First-principles data

## cubic ordered In₀.₂₅Al₀.₇₅As (space group P4̄3m, no. 215), B incorporated on the As sublattice (B(As)), ordered alloy
HSE06 hybrid DFT results
shortest B–Al separation, defect charge 0: 2.14 angstrom
off-center distance of the B dopant, charge state 0: 0.32 angstrom
shortest B–Al separation, defect charge -1: 2.13 angstrom
off-center distance of the B dopant, charge state -1: 0.09 angstrom
shortest B–Al separation, defect charge -2: 2.09 angstrom
off-center distance of the B dopant, charge state -2: 0.03 angstrom

## Ga vacancy with added 3 H near the interface of amorphous Al2O3 on β-Ga2O3(-201), 2.3 Å on the β-Ga₂O₃ side of interface 1
HISS results
remark: one site in one model; includes a wider rearrangement of the stack; not checked against measurements
binding energy of 3 H relative to free atoms (positive = bound), in charge state 0 before and after: 16.43 eV
binding energy (positive if bound) relative to 3 free H atoms (Fermi level at the VBM of β-Ga2O3): 12.22 eV

## the reaction Mo(C6H6)2* → Mo(C6H6)* + C6H6* on Si-terminated Mo5Si3(110)
optB88-vdW//rev-vdW-DF2 results
remark: the same calculation in rev-vdW-DF2 missed its lab check; the path may rise further; only an estimate, as no saddle converged
activation energy from the adsorbed reactant: 2.28 eV
TS energy vs. gas-phase reactant: 1.08 eV

## hexagonal tantalum nitride (TaN) (space group P6̄m2, no. 187), freestanding 0.72 nm thick membrane with (0001) surface orientation, made, 5-atomic-layer slab, Ta termination on both surfaces, ordered H overlayer adsorbed on the upper one at a coverage of 6.7 atoms/nm², 300 K, current ∥ [112̄0]
RPBE on rescaled r²SCAN geometries results
remark: not checked against measurements; functionals differ widely on its moments
width-normalised ballistic conductance for a chemical potential shift of -0.2 eV: 6.47 G₀/nm
width-normalised ballistic conductance for a chemical potential shift of -0.1 eV: 5.60 G₀/nm
width-normalised ballistic conductance for a chemical potential shift of +0.1 eV: 3.74 G₀/nm
width-normalised ballistic conductance for a chemical potential shift of +0.2 eV: 3.11 G₀/nm

## monoclinic zirconium dioxide (space group P2₁/c, no. 14), Li incorporated on the Zr sublattice (Li(Zr)), charge -3, C1 symmetry, atom: the defect's Li, with 4 O as neighbours
r2SCAN meta-GGA results
Einstein frequency along the stiffest axis (all other atoms fixed): 379 1/cm
middle principal Einstein frequency of the atom with the rest of the lattice held fixed: 277 1/cm
lowest principal Einstein frequency of the atom with the rest of the lattice held fixed: 237 1/cm

## monoclinic hafnia, Ti–In complex (Ti(Hf)–In(Hf)), charge 0, spin 1/2, about C1 symmetry, nucleus: O with 3 Hf at 2.04 to 2.15 Å, 2.67 Å from the atom with the most spin
DD-PBE0 on HSE06 geometries results
remark: a lower, rearranged state exists
¹⁷O isotropic hyperfine coupling constant: -9.35 MHz
A_dip(¹⁷O) (A∥ = A_iso + 2A_dip): -9.09 MHz
quadrupolar coupling constant χ of oxygen-17: 0.89 MHz
atomic spin population (Voronoi partitioning): 0.052 electrons

## amorphous Ga-Zn-O with Ga:Zn = 5:1, O atom (bonded to 3 Ga; 2.21 Å from the defect) at an O vacancy (charge +2; the missing O was bonded to 4 Ga; nearest metals Ga at 2.0 Å, Ga at 2.1 Å, Ga at 2.3 Å, Ga at 2.4 Å and Ga at 3.6 Å)
r2SCAN meta-GGA results
remark: such values missed their lab check; a learned potential made the glass
¹⁷O C_Q: 6.52 MHz
electric-field-gradient (EFG) asymmetry η: 0.62

## SrTiO₃ in the amorphous state, reaction Ti-O + H2 → Ti-H + H-O of one molecule with one Ti-O bond, at one 1.98 Å bond between the attacked Ti (bonded to 5 O) and the leaving O (bonded to 3 Ti and 1 Sr, at 96°, 107° and 156° to the bond), selected for its low transition state
rev-vdW-DF2 on r²SCAN+rVV10 geometries results
remark: not checked against measurements; a learned potential made the glass; other bonds change too; the search is unsure in glasses with a metal
energy of the pre-reaction complex relative to the gas-phase molecule and the bare glass: 0.38 eV

## hydroxyl-terminated α-Al₂O₃(0001) (15.3 μ-OH/nm²), gain peak (mostly the O-H stretch of hydrogen-bonded OH bonded to two Al; the lower in wavenumber of 2 such) in the infrared difference spectrum (after less before, reacting groups only, field normal to the surface, 20 cm-1 line width) of the step O-H* + Si(nPr)Cl3 → O-Si(nPr)Cl2* + HCl, computational cell 1.4 nm² in area
r²SCAN+rVV10 results
remark: such values missed their lab check in r2SCAN+rVV10; the product may have lower forms
harmonic frequency: 3752 1/cm

## reactant complex for gas-phase oxidative addition of PH₃ to Ru(CO)₃ to give RuH(PH₂)(CO)₃, spin singlet
ωB97X-D3(BJ) results
interatomic distance R(P-H) for the bond cleaved during the reaction: 1.41 angstrom
MBO of the P–H bond that breaks in the reaction: 0.94
Ru-P internuclear distance for the bond formed in going from reactants to products: 2.33 angstrom
Mayer bond order (MBO) of the Ru–P bond created during the reaction: 0.71
Ru-H internuclear distance for the bond formed in going from reactants to products: 3.18 angstrom
Mayer bond order (MBO) of the Ru–H bond created during the reaction: 0.00

## isolated Ni adatom at a close-packed step edge of V(110)
DFT (PBEsol) results
remark: the same calculation in r2SCAN+rVV10 missed its lab check on metal adatoms; one such structure, met by chance
adsorption energy relative to the gas-phase atom after incorporation into or restructuring of the surface: -6.025 eV

## InGaZnO4 (space group P2/m), Si on Ga's site next to Zn on Ga's site, with its cations ordered, net spin 1 μB at charge +1 and 0 μB at charge 0
r2SCAN meta-GGA results
remark: one charge would lose its carrier to a band; such barriers missed their lab check, and real ones can be far lower
classical electron capture barrier at charge +1 from the configuration coordinate diagram: 1.04 eV

## amorphous Ga-Zn oxide (Ga:Zn = 1:2), O atom (bonded to 2 Ga and 1 Zn; 2.78 Å from the defect) at an O vacancy (charge 0; the missing O was bonded to 1 Ga and 3 Zn; nearest metals Zn at 1.7 Å, Zn at 1.8 Å, Zn at 1.9 Å, Ga at 3.0 Å and Zn at 3.2 Å)
r2SCAN meta-GGA results
remark: such values missed their lab check; a learned potential made the glass; includes a lasting rearrangement of the glass; the sign means little, as η is near 1
¹⁷O C_Q: 5.17 MHz
electric-field-gradient (EFG) asymmetry η: 0.93

## SiO₂(101) (α-cristobalite, 4.9 single silanols/nm²), reaction Ta-O-H* + SiH(NMe2)3 → Ta-O-SiH(NMe2)2* + HNMe2 (next cycle's ligand exchange; following O-H* + TaCl5 → O-TaCl4* + HCl and then O-TaCl4* + H2O → O-TaCl3(OH)* + HCl and then O-TaCl3(OH)* + H2O → O-TaCl2(OH)2* + HCl and then O-TaCl2(OH)2* + H2O → O-TaCl(OH)3* + HCl and then O-TaCl(OH)3* + H2O → O-Ta(OH)4* + HCl; the grafted Ta is bonded to one O and one OH of the surface), simulation box cross-sectional area: 1.63 nm2
RPBE//r²SCAN+rVV10 results
remark: r2SCAN+rVV10 missed its lab check on barriers; a barrierless path may exist; a higher saddle may lie on the way; the saddle covers only a later part of the step
intrinsic activation energy (adsorbed state to transition state): 0.31 eV
E(TS) − E(separated reactants): 0.47 eV
overall barrier Eb (biggest climb from any state to a downstream state, up to and including desorption): 0.47 eV

## amorphous phase of In-Ga-Zn-O with 1:4:1 cation stoichiometry, O atom (bonded to 2 Ga and 1 Zn; 2.97 Å from the defect) at an O vacancy (charge 0; the missing O was bonded to 1 In, 2 Ga and 1 Zn; nearest metals Ga at 1.5 Å, Zn at 1.8 Å, In at 2.3 Å, Ga at 2.8 Å and Zn at 3.1 Å)
HSE06 on r²SCAN geometries results
remark: such values missed their lab check; a learned potential made the glass
¹⁷O C_Q: 5.02 MHz

## cubic silicon (Si) (space group Fd3̄m, no. 227), Ag substituting for Si at the 30° Shockley partial, Burgers vector 1/6⟨112⟩, line along ⟨110⟩, glide plane (111), core structure: glide set, with its core atoms paired along the line, one defect per 15.4 Å of line
HSE06 on r²SCAN geometries results
remark: the same calculation in r2SCAN missed its lab check
defect–dislocation binding energy at EF = EV + 0.16 eV, positive for attraction: 1.42 eV
defect–dislocation binding energy at EF = EV + 1.11 eV, positive for attraction: 1.62 eV

## unsaturated Si bond on an Si atom bonded to one Ge, one O and one Si near the interface of HfO₂/SiO₂ on Si₀.₅Ge₀.₅(001) with the in-plane lattice constant of Si, 0.4 Å into the Si0.5Ge0.5 from interface 4, the lower (001) face of Si0.5Ge0.5 against SiO2, total charge 0, reaction: Si-H + H′2 → Si-H′ + HH′
r²SCAN+rVV10 + transition-state theory with a kT/h prefactor results
remark: one path at one site in one model; the products have a lower arrangement; the same calculation in HSE06 missed its lab check
log10(k_rev/s⁻¹) with zero-point energy correction at 125 °C: -7.2
log10(k_rev/s⁻¹) with zero-point energy correction at 400 °C: 1.3

## one Cd atom on free-standing graphene with a 555-777 divacancy
HSE06+rVV10 on r²SCAN+rVV10 geometries results
remark: not checked against measurements
energy barrier for passing through the monolayer from the landing site: 7.07 eV

## gaseous SiF3(NH3), name: amminetrifluorosilicon
G0W0@ωB97X-D3(BJ)//ωB97X-D3(BJ) results
remark: not checked against measurements
negative of the energy of occupied level 7 relative to vacuum, counted from the highest, degenerate levels grouped: 15.6 eV
negative of the energy of occupied level 8 relative to vacuum, counted from the highest, degenerate levels grouped: 16.3 eV
negative of the energy of occupied level 9 relative to vacuum, counted from the highest, degenerate levels grouped: 16.8 eV
negative of the energy of occupied level 10 relative to vacuum, counted from the highest, degenerate levels grouped: 17.1 eV
negative of the energy of occupied level 11 relative to vacuum, counted from the highest, degenerate levels grouped: 17.2 eV
negative of the energy of occupied level 12 relative to vacuum, counted from the highest, degenerate levels grouped: 18.7 eV

## regular Si-Si bond near the SiO₂/Si(001) interface (model 3), 1.6 Å into the Si from interface 1, total charge 0, reaction: Si-Si + HCl → Si-Cl + H-Si
RPBE results
remark: one path at one site in one model; more than one step, with one saddle converged; not checked against measurements
transition-state energy relative to the isolated neutral site and gas-phase HCl: 2.67 eV

## amorphous In-Ga-O with In:Ga = 1:5, O atom (bonded to 1 In and 3 Ga at 1.89 to 2.26 Å), pristine, quenched model 6
r²SCAN with semicore states results
remark: such values missed their lab check; a learned potential made the glass
¹⁷O C_Q: 3.38 MHz

## additional nickel atom in the amorphous La₂O₃ matrix, charge q = +1, EF − E_VBM = Eg/2, mean of the per-cell minimum-energy sites
PBEsol on r²SCAN geometries results
remark: not checked against measurements; a learned potential made the glass; the glass settled further in some cells
solution energy referenced to bulk Ni: 0.78 eV
incorporation energy relative to an isolated Ni atom: -4.68 eV

## non-crystalline SiC hydrogenated to 42 at.% H (cell formula Si₄₀C₄₄H₆₀), reaction Si-C + HBr → Si-Br + H-C of one molecule with one Si-C bond, bond length 1.89 Å, site chosen for a low product, attacked atom Si (4 C), leaving atom C (1 H, 3 Si, at 84°, 113° and 116° to the bond)
r²SCAN+rVV10 results
remark: this method missed its lab check on reaction energies; the glass is a bond-switching model
product-state energy with the free molecule plus empty glass as the zero of energy (negative = more stable): -1.53 eV

## amorphous In-Zn-O with In:Zn = 1:3, Zn atom (neighbours O at 1.94, 1.96, 2.03 and 2.19 Å; nearest metal Zn at 3.08 Å; 7.52 Å from the defect) at an O vacancy holding one H (charge 0; as H on metal; the missing O was bonded to 2 In and 2 Zn; nearest metals In at 2.0 Å, Zn at 2.1 Å, Zn at 2.3 Å, In at 2.6 Å and Zn at 2.7 Å)
LAK on r²SCAN geometries results
remark: a learned potential made the glass; it may ionize in a larger cell; this form is never the stable one in HSE06
s-channel spin population in the atom's projector augmented-wave sphere: 0.004 electrons
atomic p spin population (PAW sphere): 0.003 electrons
d component of the site-projected spin magnetisation (PAW sphere): 0.002 electrons